DFT results

Nb2Na2Se3Te [#156] by HSE06 → ΔEf -1.1 eV/atom
Sc4AsS4 [I4/m] by LDA (remark: doubtful: it includes the strain energy of another functional's geometry) → ΔEf -1.9 eV/atom